Compound; Symmetry; Case; Functional; Remark; Result
O2 on H-covered GaN(0001) where H occupies 3/4 of the top-layer Ga atoms; -; molecular adsorption, coverage 0.95 nm⁻²; r²SCAN+rVV10; "the slab has an unscreened polarization field; at best metastable, as a reacted form is lower in r2SCAN+rVV10"; "shortest adsorbate–surface O–Ga distance 2.31 Å; largest-magnitude change in O-O bond length on adsorption (signed) 0.006 Å"
Ru(0001) (clean); -; band of the antisymmetric In-C stretch of CH3 bonded to In (one mode per cell) at the reacting site after the step InMe3 → InMe2* + Me*, computational cell 1.0 nm² in area; r²SCAN+rVV10; the product may have lower forms; "avg. bond length (stretching bonds) 2.190 Å; longitudinal Cartesian force constant between the bonded atoms 7.4 eV/Å²"
alpha-cristobalite SiO2 (101) surface bearing 4.9 F per square nanometre; -; ligand transfer F* + GaCl3 → Cl* + GaFCl2, which hands Cl to a top Si atom (originally bonded to 3 O and 1 F), periodic surface cell, 1.63 nm² in area; ωB97M-V//r²SCAN+rVV10 with a CCSD(T) cluster correction; not checked against measurements; "ΔE_ads before reaction (negative if bound) -0.47 eV; energy of the separated products relative to the separated reactants 0.92 eV; ΔE_rxn (separated reactants → adsorbed products, before desorption) 0.32 eV; ΔE_des of the gaseous product 0.60 eV"
gaseous ZnCl(NEtMe); -; name: chloro(ethylmethylamido)zinc; binary-encounter-Bethe (BEB) theory on Hartree-Fock orbitals with an ωB97M-V threshold; this method missed its lab check; maximum total ionisation cross section by electron impact 15.9 Å²
sapphire (aluminum(III) oxide); -; nickel interstitial defect, charge +2, spin 1, about S6 symmetry, nucleus: Al with 6 O at 1.83 to 2.03 Å, 3.69 Å from the atom with the most spin, mean of 6 alike; r²SCAN on HSE06 geometries; -; "²⁷Al CQ 2.62 MHz; local spin population from Voronoi analysis 0.002 electrons"
amorphous ternary oxide containing indium and gallium in a mole ratio of 1 to 2; -; "O atom (of a hydroxyl; neighbours Ga at 1.86 Å (which has 4 O), Ga at 1.90 Å (4 O); H at 0.999 Å; 1.0 Å from the defect) at interstitial H (charge -1; as a hydroxyl; nearest metals Ga at 2.4 Å, Ga at 2.5 Å, Ga at 2.5 Å, In at 2.9 Å and Ga at 3.2 Å)"; HSE06 ΔSCF on r²SCAN geometries; "a learned potential made the glass; metals trap two of the electrons, and in HSE06 such forms are almost never as stable as charge +1; without the cell's charged background, about 0.2 eV higher per unit of positive charge"; O 1s core-level binding energy shift relative to the O average in the defect-free film 0.74 eV
MgO(111) surface after fluorination (13.1 F in bridging sites per nm²) and adsorption of 1.1 HF per nm²; -; periodic surface cell, 0.92 nm² in area; HSE06//r²SCAN+rVV10; -; vacuum level offset between the modified and unmodified surfaces (modified minus unmodified), referenced to the bulk-like region of the slab 0.81 eV
monoclinic zirconium(IV) oxide; P21/c; germanium-vacancy pair (Ge_Zr–V_O), charge +1, spin 1/2, on the O site with 3 Zr at a mean 2.09 Å, about C1 symmetry, nucleus: O with 1 Ge at 1.87 Å and 3 Zr at 2.19 to 2.34 Å, 1.87 Å from the atom with the most spin; HSE06; this charge is never the stable one; "isotropic part of the ¹⁷O hyperfine tensor -11.9 MHz; axial component of the ¹⁷O hyperfine tensor, (A∥ − A_iso)/2 -4.22 MHz; oxygen-17 quadrupole coupling constant (QCC) -4.08 MHz; quadrupolar asymmetry parameter ηQ 0.23; local spin population from Voronoi analysis 0.024 electrons; s-orbital spin population in the atom's PAW sphere 0.001 electrons"
rutile germanium(IV) oxide; -; ruthenium dopant on a germanium site, M_tot = 2 μ_B at q = 0, M_tot = 1 μ_B at q = -1; r2SCAN; such values missed their lab check; "energy released on relaxing charge state 0 from the equilibrium geometry of charge state -1 to its own 0.68 eV; S (q = 0, from the q = -1 geometry) 8.6; ħΩ (charge 0, 0/-1 configuration coordinate) 71 meV; energy released on relaxing charge state -1 from the equilibrium geometry of charge state 0 to its own 0.68 eV; S (q = -1, from the q = 0 geometry) 8.5; ħΩ (charge -1, 0/-1 configuration coordinate) 71 meV"
monoclinic hafnium(IV) oxide; P21/c; sulfur-sulfur pair (S_O–S_O), S = 1/2 center of charge +1 and roughly C1 symmetry, on one O site coordinated by 3 Hf at 2.08 Å on average and another by 3 Hf at 2.08 Å on average; PBEsol on HSE06 geometries; this charge is never the stable one; "total net spin on hafnium atoms 0.10 electrons; total net spin on oxygen atoms 0.18 electrons; total net spin on sulfur atoms 0.71 electrons"
H2(a) → 2 H(a) over Ir(111) predosed with N to 5.8 atoms/nm²; -; slab area 1.03 × 10⁻¹⁴ cm² per cell; rev-vdW-DF2; the saddle is mainly another motion than the bond's breaking; "transition-state H–H bond length for the bond being broken 0.76 Å; modulus of the imaginary harmonic frequency of the transition structure on a rigid slab 175 1/cm; net atomic Bader charges summed over the adsorbate in the transition state 0.02 e; ΔZPE‡ (forward) 0.01 eV"
AlN; P63mc; ordered alloy with In on 1 of 8 Al sites, wurtzite structure, neutral Al7InN8 cell of symmetry P3m1; r2SCAN; good to about 1 Å³; volume change per In atom relative to the pure host 9.3 Å³